First-principles data

## RbGeBr3 (space group R3m, rhombohedral), carriers: electrons
a calculation of masses (PBEsol's bands fitted to HSE06's, with spin-orbit coupling) results
least vertical distance from the electrons' band to the next, near its edge, in HSE06: 0.15 eV

## ZnGe4S5 (space group P3m1, trigonal), carriers: electrons
a calculation of masses (PBEsol's bands fitted to HSE06's, with spin-orbit coupling) results
least vertical distance from the electrons' band to the next, near its edge, in HSE06: 0.76 eV
least vertical distance from the electrons' band to the next, near its edge, in HSE06, up to 5 eV: 0.76 eV

## Ba2HfSnO6 (space group P4/mmm, tetragonal), carriers: electrons
a calculation of masses (PBEsol's bands fitted to HSE06's, without spin-orbit coupling) results
least vertical distance from the electrons' band to the next, near its edge, in HSE06: 1.04 eV

## MgAl3Te4I (space group R3m), carriers: electrons
a calculation of masses (PBEsol's bands fitted to HSE06's, with spin-orbit coupling) results
least vertical distance from the electrons' band to the next, near its edge, in HSE06: 0.30 eV
least vertical distance from the electrons' band to the next, near its edge, in HSE06, up to 5 eV: 0.3 eV